Crystal; Symmetry; Theory; Remark; Result; lab value
Ca2MnAl2GeSi2; P3m1; r²SCAN; -; "maximum local magnetic moment 3.81 μ_B; magnetization 0.00 T; magnitude of the spin polarization at the Fermi level 0.00 %; energy gain of the FM state over the most stable alternative spin configuration -6 meV per magnetic atom"; -
CaMnO4; I41/amd; r²SCAN+U; -; "maximum local magnetic moment 0.89 μ_B; magnetization 0.14 T; energy gain of the FM state over the most stable alternative spin configuration 9 meV per magnetic atom"; -
La2CoO4; I4/mmm; r²SCAN; -; "maximum local magnetic moment 2.38 μ_B; magnetization 0.00 T"; La2CoO4 (phase not stated): ordered moment = 2.9 μB (single crystal, for Co, same in both magnetic phases, not corrected for zero-point reduction, neutron diffraction)
Ga15TcON15; Cm; HSEsol; -; "maximum local magnetic moment 2.72 μ_B; magnetization 0.00 T; energy gain of the FM state over the most stable alternative spin configuration -2 meV per magnetic atom"; -
Mn2Fe7Si3; P21/m; r²SCAN; -; "maximum local magnetic moment 2.93 μ_B; magnetization 1.88 T; magnitude of the spin polarization at the Fermi level 19 %; energy gain of the FM state over the most stable alternative spin configuration 24 meV per magnetic atom"; -
Zr24OsW7N48; Cm; r²SCAN; the magnetic order is undecided; "maximum local magnetic moment 0.60 μ_B; magnetization 0.02 T"; -
Cs2Ni33Ge15; P-3m1; r²SCAN+rVV10; the magnetic order is undecided; "maximum local magnetic moment 0.06 μ_B; magnetization 0.02 T; magnitude of the spin polarization at the Fermi level 28 %; energy gain of the FM state over the most stable alternative spin configuration 0.0 meV per magnetic atom"; -
Ba2Ca2LaFe5O13; Ima2; r²SCAN+U; -; "maximum local magnetic moment 3.87 μ_B; magnetization 0.00 T; energy gain of the FM state over the most stable alternative spin configuration -237 meV per magnetic atom"; -